cubic TaC (#225), N randomly substituted for C, C-site fraction 24%, overall site fraction 12.0/100; PBEsol; N(EF): 0.34 states/(eV atom)
diamond-cubic Ge, substitutional Cu (CuGe), defect charge -3, conc. 1E20 cm-3, temp. 300 K, relaxation-time approx., w/o free-carrier scattering; PBEsol (partly with r2SCAN force constants) + T-matrix and Boltzmann transport (remark: the same calculation in r2SCAN missed its lab check on dopants that give free carriers; from a small supercell, whose images affect the defect strongly; the host's gap nearly or wholly closes in this functional; sensitive to a small gap between the defect's levels); phonon frequency at 50% cumulative lattice thermal conductivity: 1.0 THz; MFP below which phonons contribute 50% of the lattice thermal conductivity: 670 nm
Cu (Fm-3m), Cl on Cu's site at the intrinsic stacking fault on (111); PBEsol on r2SCAN geometries (remark: not checked against measurements); ΔE_seg (site adjacent to the fault plane, nearest position, negative = segregation favored): -0.132 eV
orthorhombic TiSi2 (#70), substrate-free layer, 0.62 nm thick, parallel to the (010) plane, 9-atomic-layer slab, Si termination on both sides, each truncated 0.72 Å above the underlying Ti layer, current in the [100] direction at 300 K, axes chosen so that a < b < c; PBEsol on rescaled r2SCAN geometries (remark: not checked against measurements); ballistic conductance per unit width at E − EF = -0.2 eV: 3.17 G₀/nm; ballistic conductance per unit width at E − EF = -0.1 eV: 3.51 G₀/nm; ballistic conductance per unit width at E − EF = +0.1 eV: 4.34 G₀/nm; ballistic conductance per unit width at E − EF = +0.2 eV: 4.43 G₀/nm